First-principles data

| Compound | Case | Functional | Remark | Result |
|---|---|---|---|---|
| the reaction NiCp(NO)* + O* → Ni(cyclo[CCHCHCHCH])(NO)* + OH* on Ni(111) | - | harmonic transition-state theory on RPBE//rev-vdW-DF2 | - | common logarithm of the rate constant of the forward reaction in s⁻¹ per site, at 200 °C and unit coverages -1.3; common logarithm of the rate constant of the forward reaction in s⁻¹ per site, at 300 °C and unit coverages 1.1; common logarithm of the rate constant of the forward reaction in s⁻¹ per site, at 400 °C and unit coverages 2.8 |
| bond scission of adsorbed CH₃C(CH₂)C(CH₂)(CH₃)O that gives CH₃C(CH₂)(O)C(CH₂)CH₂* and H* on ruthenium (101̄1) | - | harmonic transition-state theory on rev-vdW-DF2 | this method missed its lab check on barriers | log10(kf/s⁻¹) at 200 °C 10.3; log10(kf/s⁻¹) at 300 °C 10.8; log10(kf/s⁻¹) at 400 °C 11.1; log₁₀(k_−1/s⁻¹), reverse step, per site with θ = 1 for each reacting adsorbate, T = 300 °C 5.7 |
| the reaction CH3CN* → CH2CN* + H* on Mo(110) | - | harmonic transition-state theory on RPBE//rev-vdW-DF2 | - | log10(kf/s⁻¹) at 200 °C 3.3; log10(kf/s⁻¹) at 300 °C 5.0; log10(kf/s⁻¹) at 400 °C 6.2; log₁₀(k_−1/s⁻¹), reverse step, per site with θ = 1 for each reacting adsorbate, T = 300 °C 7.9; reactive sticking coefficient at 300 °C (log10) 0.0 |
| the reaction CH3NH2* → CH3* + NH2* on N/Ti-terminated TiN(100) | - | harmonic transition-state theory on optB88-vdW//rev-vdW-DF2 | the same calculation in rev-vdW-DF2 missed its lab check on barriers | log10(kf/s⁻¹) at 200 °C -5.8; log10(kf/s⁻¹) at 300 °C -2.4; log10(kf/s⁻¹) at 400 °C 0.0; log₁₀(k_−1/s⁻¹), reverse step, per site with θ = 1 for each reacting adsorbate, T = 300 °C -4.1; reactive sticking coefficient at 300 °C (log10) -10.2 |
| surface reaction CH₃CH_ads → CH₂CH_ads + H_ads on NiSi(111), Ni/Si termination | - | harmonic transition-state theory on r²SCAN+rVV10//rev-vdW-DF2 | the same calculation in rev-vdW-DF2 missed its lab check on barriers | log10(kf/s⁻¹) at 200 °C 0.5; log10(kf/s⁻¹) at 300 °C 2.6; log10(kf/s⁻¹) at 400 °C 4.1; log₁₀(k_−1/s⁻¹), reverse step, per site with θ = 1 for each reacting adsorbate, T = 300 °C -4.7 |
| scission of SiHF₃* into SiHF₂* and F* on the (011) face of IrSi terminated by Si (axes b < a < c) | - | harmonic transition-state theory on r²SCAN+rVV10//rev-vdW-DF2 | the same calculation in rev-vdW-DF2 missed its lab check on barriers; the path may rise further; only an estimate, as no saddle converged; further bonds break past the saddle | log10(kf/s⁻¹) at 200 °C 11.4; log10(kf/s⁻¹) at 300 °C 11.4; log10(kf/s⁻¹) at 400 °C 11.5; log₁₀(k_−1/s⁻¹), reverse step, per site with θ = 1 for each reacting adsorbate, T = 300 °C -2.9; reactive sticking coefficient at 300 °C (log10) -1.2 |
| surface reaction CH₃C(C)CH₃_ads → CH₃C(C)CH₂_ads + H_ads on CoAl(110), Al/Co termination | - | harmonic transition-state theory on RPBE//rev-vdW-DF2 | - | log10(kf/s⁻¹) at 200 °C 2.0; log10(kf/s⁻¹) at 300 °C 3.8; log10(kf/s⁻¹) at 400 °C 5.1; log₁₀(k_−1/s⁻¹), reverse step, per site with θ = 1 for each reacting adsorbate, T = 300 °C 4.4 |
| Cl elimination from cyclo[C(CH₃)(SiCl₂)CHCHCHCH]* to give cyclo[C(CH₃)(SiCl)CHCHCHCH]* + Cl* on the Si-terminated (011) face of PtSi (b < a < c) | - | harmonic transition-state theory on rev-vdW-DF2 | this method missed its lab check on barriers | log10(kf/s⁻¹) at 200 °C 7.9; log10(kf/s⁻¹) at 300 °C 8.8; log10(kf/s⁻¹) at 400 °C 9.5 |
| Cl* + NH₃* → HCl* + NH₂* on Al-terminated RuAl(100) | - | harmonic transition-state theory on optB88-vdW//rev-vdW-DF2 | the same calculation in rev-vdW-DF2 missed its lab check on barriers; a lower minimum lies just before the saddle | common logarithm of the rate constant of the forward reaction in s⁻¹ per site, at 200 °C and unit coverages -3.9; common logarithm of the rate constant of the forward reaction in s⁻¹ per site, at 300 °C and unit coverages -1.1; common logarithm of the rate constant of the forward reaction in s⁻¹ per site, at 400 °C and unit coverages 0.9 |
| bond scission of adsorbed SiCl₂(CH₃)₂ that gives SiCl(CH₃)₂* and Cl* on copper (111) | - | harmonic transition-state theory on r²SCAN+rVV10//rev-vdW-DF2 | the same calculation in rev-vdW-DF2 missed its lab check on barriers | log10(kf/s⁻¹) at 200 °C 3.3; log10(kf/s⁻¹) at 300 °C 4.9; log10(kf/s⁻¹) at 400 °C 6.0; log₁₀(k_−1/s⁻¹), reverse step, per site with θ = 1 for each reacting adsorbate, T = 300 °C -0.8; reactive sticking coefficient at 300 °C (log10) -6.5 |
| the reaction TiF* + H* → Ti* + HF* on Si-terminated C54-TiSi2(111) | - | harmonic transition-state theory on RPBE//rev-vdW-DF2 | the saddle is only one stage's, and another may be higher; DFT didn't follow the whole path; the saddle is mainly another motion than the bond's breaking | common logarithm of the rate constant of the forward reaction in s⁻¹ per site, at 200 °C and unit coverages -8.3; common logarithm of the rate constant of the forward reaction in s⁻¹ per site, at 300 °C and unit coverages -4.2; common logarithm of the rate constant of the forward reaction in s⁻¹ per site, at 400 °C and unit coverages -1.3; log₁₀(k_−1/s⁻¹), reverse step, per site with θ = 1 for each reacting adsorbate, T = 300 °C 13.1 |
| the reaction CH3OH* → CH3O* + H* on Co/Si-terminated CoSi(100) | - | harmonic transition-state theory on RPBE//rev-vdW-DF2 | - | log10(kf/s⁻¹) at 200 °C 5.1; log10(kf/s⁻¹) at 300 °C 6.4; log10(kf/s⁻¹) at 400 °C 7.3; log₁₀(k_−1/s⁻¹), reverse step, per site with θ = 1 for each reacting adsorbate, T = 300 °C 3.0; reactive sticking coefficient at 300 °C (log10) -8.0 |
| SiC(a) → C(a) + Si(a) over the Al/Rh-terminated RhAl(110) facet | - | harmonic transition-state theory on RPBE//rev-vdW-DF2 | the saddle has no imaginary mode on a rigid slab | log10(kf/s⁻¹) at 200 °C 3.2; log10(kf/s⁻¹) at 300 °C 4.8; log10(kf/s⁻¹) at 400 °C 6.0; log₁₀(k_−1/s⁻¹), reverse step, per site with θ = 1 for each reacting adsorbate, T = 300 °C 9.3 |
| Sc(C₂H₅)Br₂* → ScBr₂* + C₂H₅* on Al/Sc-terminated Al₃Sc(111) | - | harmonic transition-state theory on RPBE//rev-vdW-DF2 | - | log10(kf/s⁻¹) at 200 °C 6.7; log10(kf/s⁻¹) at 300 °C 7.7; log10(kf/s⁻¹) at 400 °C 8.5; log₁₀(k_−1/s⁻¹), reverse step, per site with θ = 1 for each reacting adsorbate, T = 300 °C 9.4 |
| elementary step Mo(NH)(PF₃)₃* → MoN(PF₃)₃* + H* on β-Mo₂N(001) (Mo/N termination) | - | harmonic transition-state theory on RPBE//rev-vdW-DF2 | - | log10(kf/s⁻¹) at 200 °C 2.5; log10(kf/s⁻¹) at 300 °C 4.5; log10(kf/s⁻¹) at 400 °C 5.9 |
| SiICH₃* → SiCH₃* + I* on the Si-terminated NbSi₂(101̄2) surface | - | harmonic transition-state theory on rev-vdW-DF2 | this method missed its lab check on barriers | log10(kf/s⁻¹) at 200 °C 12.5; log10(kf/s⁻¹) at 300 °C 12.5; log10(kf/s⁻¹) at 400 °C 12.5; log₁₀(k_−1/s⁻¹), reverse step, per site with θ = 1 for each reacting adsorbate, T = 300 °C 4.1 |
| surface reaction TiF₂_ads → TiF_ads + F_ads on Ti₅Si₃(0001), Si/Ti termination | - | harmonic transition-state theory on RPBE//rev-vdW-DF2 | its magnetic state may differ from rev-vdW-DF2's; the program warned about an electronic state | log10(kf/s⁻¹) at 200 °C 6.3; log10(kf/s⁻¹) at 300 °C 7.5; log10(kf/s⁻¹) at 400 °C 8.3; log₁₀(k_−1/s⁻¹), reverse step, per site with θ = 1 for each reacting adsorbate, T = 300 °C 6.0 |
| the reaction SiHBr* → SiH* + Br* on Si-terminated hexagonal MoSi2(10-11) | - | harmonic transition-state theory on RPBE//rev-vdW-DF2 | - | log10(kf/s⁻¹) at 200 °C 8.5; log10(kf/s⁻¹) at 300 °C 9.2; log10(kf/s⁻¹) at 400 °C 9.7 |
| elementary step TaF₅* + AlCl₂* → TaF₄* + AlCl₂F* on Al-terminated Al₃Ta(110) | - | harmonic transition-state theory on optB88-vdW//rev-vdW-DF2 | the same calculation in rev-vdW-DF2 missed its lab check on barriers | common logarithm of the rate constant of the forward reaction in s⁻¹ per site, at 200 °C and unit coverages 12.0; common logarithm of the rate constant of the forward reaction in s⁻¹ per site, at 300 °C and unit coverages 12.1; common logarithm of the rate constant of the forward reaction in s⁻¹ per site, at 400 °C and unit coverages 12.2; log₁₀(k_−1/s⁻¹), reverse step, per site with θ = 1 for each reacting adsorbate, T = 300 °C 4.4 |
| reaction Rh(CH3C(O)CHC(CH2)O)(acac)2* → Rh(acac)2* + CH3C(O)CHC(CH2)O* on Si-terminated MnP-type RhSi(011) (axes b < a < c) | acac: acetylacetonate | harmonic transition-state theory on r²SCAN+rVV10//rev-vdW-DF2 | the same calculation in rev-vdW-DF2 missed its lab check on barriers; the barrier may be too low, as DFT didn't follow the whole path; the saddle is mainly another motion than the bond's breaking | log10(kf/s⁻¹) at 200 °C -0.7; log10(kf/s⁻¹) at 300 °C 1.7; log10(kf/s⁻¹) at 400 °C 3.4; log₁₀(k_−1/s⁻¹), reverse step, per site with θ = 1 for each reacting adsorbate, T = 300 °C -13.2 |
| the reaction SiCl2I* → SiCl2* + I* on Si-terminated tetragonal WSi2(112) | - | harmonic transition-state theory on r²SCAN+rVV10//rev-vdW-DF2 | the same calculation in rev-vdW-DF2 missed its lab check on barriers; the saddle has no imaginary mode on a rigid slab; the surface itself rearranges | log10(kf/s⁻¹) at 200 °C 11.0; log10(kf/s⁻¹) at 300 °C 11.2; log10(kf/s⁻¹) at 400 °C 11.4; log₁₀(k_−1/s⁻¹), reverse step, per site with θ = 1 for each reacting adsorbate, T = 300 °C 6.4 |
| the reaction Al(CH3CH(CH2)CH3)2* + TiCl4* → Al(CH3CH(CH2)CH3)2Cl* + TiCl3* on Al-terminated γ-TiAl(110) | - | harmonic transition-state theory on r²SCAN+rVV10//rev-vdW-DF2 | the same calculation in rev-vdW-DF2 missed its lab check on barriers; the energy of spin polarization is rev-vdW-DF2's; the program warned about an electronic state; a lower minimum lies just before the saddle; the slab's lower magnetic state isn't used | common logarithm of the rate constant of the forward reaction in s⁻¹ per site, at 200 °C and unit coverages 7.3; common logarithm of the rate constant of the forward reaction in s⁻¹ per site, at 300 °C and unit coverages 8.3; common logarithm of the rate constant of the forward reaction in s⁻¹ per site, at 400 °C and unit coverages 8.9 |
| the reaction W(CH2)(CH3)* → W(CH3)* + CH2* on W(110) | - | harmonic transition-state theory on optB88-vdW//rev-vdW-DF2 | the same calculation in rev-vdW-DF2 missed its lab check on barriers | log10(kf/s⁻¹) at 200 °C 8.9; log10(kf/s⁻¹) at 300 °C 9.9; log10(kf/s⁻¹) at 400 °C 10.6; log₁₀(k_−1/s⁻¹), reverse step, per site with θ = 1 for each reacting adsorbate, T = 300 °C 8.0 |
| decomposition of adsorbed Ta(NH)F to adsorbed Ta(NH) and adsorbed F on the nitrogen-terminated (101̄1) face of ε-TaN | - | harmonic transition-state theory on rev-vdW-DF2 | this method missed its lab check on barriers | log10(kf/s⁻¹) at 200 °C 1.8; log10(kf/s⁻¹) at 300 °C 3.6; log10(kf/s⁻¹) at 400 °C 4.9; log₁₀(k_−1/s⁻¹), reverse step, per site with θ = 1 for each reacting adsorbate, T = 300 °C 6.8 |